Computed values

At the binary-encounter-Bethe (BEB) theory on G0W0 levels//ωB97X-D3(BJ) level, gaseous Ir(O)H (name: hydridooxoiridium) (remark: not checked against measurements) shows a total electron ionization (EI) cross-section maximum of 8.66 Å² and an electron impact energy at maximum σ_ion of 76 eV.
At the binary-encounter-Bethe (BEB) theory on G0W0 levels//ωB97X-D3(BJ) level, gaseous SbCl2(OSiMe3) (name: dichloro(trimethylsiloxo)antimony) (remark: this method missed its lab check) shows a total electron ionization (EI) cross-section maximum of 25.5 Å².
According to binary-encounter-Bethe (BEB) theory on G0W0 levels//ωB97X-D3(BJ), gaseous AsI (name: arsenic monoiodide) (remark: this method missed its lab check) has a total electron ionization (EI) cross-section maximum of 10.1 Å².
According to binary-encounter-Bethe (BEB) theory on G0W0 levels//ωB97X-D3(BJ), gaseous MoO(NMe2) (name: (dimethylamido)oxomolybdenum) (remark: not checked against measurements) has a total electron ionization (EI) cross-section maximum of 15.8 Å² and an electron impact energy at maximum σ_ion of 75 eV.
According to binary-encounter-Bethe (BEB) theory on Hartree-Fock orbitals with an ωB97M-V threshold, gaseous CoF(iPr-amd) (name: (N,N'-diisopropylacetamidinato)fluorocobalt) (remark: not checked against measurements; its ionization threshold is unsure) has a total electron ionization (EI) cross-section maximum of 26.5 Å² and an electron impact energy at maximum σ_ion of 86 eV.
At the binary-encounter-Bethe (BEB) theory on G0W0 levels//ωB97X-D3(BJ) level, gaseous Zn(NHtBu) (name: (tert-butylamido)zinc) (remark: this method missed its lab check) shows a total electron ionization (EI) cross-section maximum of 17.6 Å².
According to binary-encounter-Bethe (BEB) theory on G0W0 levels//ωB97X-D3(BJ), gaseous GeH2Cl2 (name: dichlorogermane) (remark: this method missed its lab check) has a total electron ionization (EI) cross-section maximum of 10.9 Å².
At the binary-encounter-Bethe (BEB) theory on Hartree-Fock orbitals with an ωB97M-V threshold level, gaseous BMe2I (name: iododimethylborane) (remark: this method missed its lab check) shows a total electron ionization (EI) cross-section maximum of 12.9 Å².
At the binary-encounter-Bethe (BEB) theory on G0W0 levels//ωB97X-D3(BJ) level, gaseous RhF2 (name: rhodium difluoride) (remark: not checked against measurements) shows a total electron ionization (EI) cross-section maximum of 7.81 Å² and an electron impact energy at maximum σ_ion of 101 eV.
According to binary-encounter-Bethe (BEB) theory on Hartree-Fock orbitals with an ωB97M-V threshold, gaseous SiF3(OH) (name: trifluoro(hydroxy)silane) (remark: this method missed its lab check) has a total electron ionization (EI) cross-section maximum of 6.36 Å².
At the binary-encounter-Bethe (BEB) theory on Hartree-Fock orbitals with an ωB97M-V threshold level, gaseous AlMe(dmae) (name: (2-dimethylaminoethoxo)(methyl)aluminium) (remark: this method missed its lab check) shows a total electron ionization (EI) cross-section maximum of 19.7 Å².
At the binary-encounter-Bethe (BEB) theory on G0W0 levels//ωB97X-D3(BJ) level, gaseous GaMe2(dmp) (name: (3-dimethylaminopropyl)dimethylgallium) (remark: this method missed its lab check) shows a total electron ionization (EI) cross-section maximum of 26.9 Å².